Computed values

| formula | space group | theory | shear modulus G [GPa] | elastic modulus [GPa] |
|---|---|---|---|---|
| Mn2CoSn | Imm2 | r2SCAN | 43 | 113 |
| MgCu4In | F-43m, #216 | r2SCAN | 39 | 104 |
| RhSn6Ir3S6 | R-3, #148 | r2SCAN | 65 | 163 |
| ordered Ta0.4Nb0.6 | Fmmm, #69 | r2SCAN | 37 | 104 |
| TiPtAl | P6_3/mmc, #194 | PBEsol | 49 | 135 |
| FeIn31Te16S32 | Cm, #8 | r2SCAN+rVV10 | 13 | 32 |
| Cu3GeTe4 | I-42m, #121 | r2SCAN+rVV10 | 22 | 58 |
| Ag2SnSeS2 | Cmc2_1, #36 | r2SCAN+rVV10 | 11 | 30 |
| La5C2I9 | P-1, #2 | r2SCAN | 12 | 32 |
| Sc3In2Se6 | C2/m, #12 | r2SCAN+rVV10 | 29 | 72 |
| Mn3Co4Ga | I4/mmm | r2SCAN | 115 | 290 |
| Ca16Mo15SiO48 | P-1, #2 | r2SCAN+U | 86 | 222 |